When magnesium aluminate spinel is calculated with r2SCAN, the high-frequency dielectric constant ε∞ is 2.90, the wavenumber of the softest optical phonon is 266 cm-1, the max. Gamma-point phonon frequency (incl. LO/TO splitting) is 855 cm-1 and the reciprocal effective permittivity for polarons (1/ε∞ − 1/ε0) is 0.218. In the lab, it shows an electronic permittivity of 2.96 (square of refractive index).

When the (10-14) surface of BaSrBiSbO6 [R3] is calculated with r2SCAN, the surface energy is 0.78 J/m^2.

We ran G₀W₀@r2SCAN on Rb2Bi2O5 [P4/mmm] and found that its hot-electron lifetime at 2 eV (G0W0) is 2.5 fs, its inelastic mean free path (IMFP) of 2 eV electrons from G₀W₀ is 1.74 nm, its inelastic mean free path (IMFP) of 5 eV electrons from G₀W₀ is 1.7 nm, its G0W0 hole lifetime at 2 eV is 5.3 fs and its G0W0 hole inelastic mean free path at 2 eV is 0.6 nm.

When K₂CuP [No. 63] is calculated with Boltzmann equation in the hybrid HSE06, the off-diagonal fraction κOD/κL at 300 K from phonon Boltzmann transport at the HSE06 level is 10.41 %, the ratio of κL along the most conductive direction to that along the least conductive at 300 K (Boltzmann transport, HSE06) is 1.39, the min. principal κL (300 K, BTE, HSE06) is 1.43 W m⁻¹ K⁻¹, the mode-averaged relative phonon linewidth ⟨Γ/ω⟩ (HSE06 + BTE, 300 K) is 3.15 % and the orientation-averaged phonon thermal conductivity at 300 K calculated with the HSE06 hybrid functional is 1.66 W m⁻¹ K⁻¹.

When the (011̄2) surface of YCo₃ [No. 166] is calculated with r2SCAN, the surface energy is 1.70 J/m^2.

When orthorhombic praseodymium borate is calculated with HSE06 (remark: 4f levels left out), the calculated Eg (direct) is 6.38 eV.

When chalcopyrite BeSnP₂ is calculated with HSE06, the calculated band gap Eg is 1.64 eV.

When the (210) surface of BiPdTe [No. 198] is calculated with r2SCAN, the surface energy is 0.55 J/m^2.

When Ti₆RhGa₅ [No. 123] is calculated with r2SCAN (remark: the magnetic order is undecided), the largest site-resolved magnetic moment is 0.31 Bohr magnetons, the magnetic polarization J is 0.04 T, the modulus of the electron spin polarization P(EF) is 2 % and the E(lowest non-FM order) − E(FM) is -1 meV per magnetic atom.

We ran strained cells' levels (r2SCAN, without spin-orbit coupling) on 1T-tin diselenide [No. 164] and found that its DP constant for holes is 2.8 eV.

When Ba₂ZrS₄ [No. 139] is calculated with an optimally tuned hybrid (PBE-based, with a spin-orbit correction), the excess of the minimum direct energy gap over Eg as predicted by the optimally tuned hybrid is 0.13 eV.

When K₅BiO₅ [No. 5] is calculated with HSE06, the calculated Eg (direct) is 2.73 eV.

When BaY₂S₄ [No. 62] is calculated with r2SCAN, the formation energy per atom is -2.49 eV per atom.

We ran r2SCAN+rVV10 on PtTeBr₂ [No. 2] and found that its formation energy per atom is -0.40 eV per atom.

We ran HSE06 on Mg₂TeSe [No. 160] and found that its calculated Eg (direct) is 2.61 eV.

We ran r2SCAN on Cu4MnTe4 [C2/m] (remark: the magnetic order is undecided) and found that its total magnetic moment per atom is 0.46 Bohr magnetons per atom.